Sc2Ge3 [No. 71] by DFT (r2SCAN) -> shear modulus of elasticity 48 GPa, Young's modulus 123 GPa
1T-zirconium(IV) telluride [No. 164] by r²SCAN+rVV10 -> shear modulus of elasticity 21 GPa, Young's modulus 49 GPa
MgNiCu [No. 63] by DFT (r2SCAN) -> shear modulus of elasticity 45 GPa, Young's modulus 118 GPa
Lu5Pb3 [No. 193] by DFT (r2SCAN) -> shear modulus of elasticity 46 GPa, Young's modulus 113 GPa
Li5MoBr8 [No. 65] by r²SCAN+U -> shear modulus of elasticity 13 GPa, Young's modulus 32 GPa
Pt6Si5 [No. 11] by DFT (r2SCAN) -> shear modulus of elasticity 78 GPa, Young's modulus 207 GPa
erbium orthotantalate (ErTaO4) [No. 15] by DFT (r2SCAN) -> shear modulus of elasticity 81 GPa, Young's modulus 209 GPa
CuNpTe2 [No. 14] by DFT (r2SCAN) -> shear modulus of elasticity 28 GPa, Young's modulus 70 GPa
Sc4RuAl3 [Im-3m] by DFT (r2SCAN) -> shear modulus of elasticity 61 GPa, Young's modulus 152 GPa
CaPr2BeO5 [No. 33] by DFT (r2SCAN) -> shear modulus of elasticity 77 GPa, Young's modulus 197 GPa
kappa-phase Hf9Mo4B by r²SCAN+rVV10 -> shear modulus of elasticity 69 GPa, Young's modulus 181 GPa
ZnAl2Se4 [I-4] by r²SCAN+rVV10 -> shear modulus of elasticity 28 GPa, Young's modulus 71 GPa
ScTi2W [P4/mmm], no spin by DFT (r2SCAN) -> shear modulus of elasticity 41.7 GPa, Young's modulus 111 GPa
orthorhombic Y2TiO5 by DFT (r2SCAN) -> shear modulus of elasticity 72 GPa, Young's modulus 185 GPa
Mo3Zn3N [Fd-3m] by DFT (r2SCAN) -> shear modulus of elasticity 124 GPa, Young's modulus 316 GPa
VW2C2 [R-3m] by DFT (r2SCAN) -> shear modulus of elasticity 153 GPa, Young's modulus 397 GPa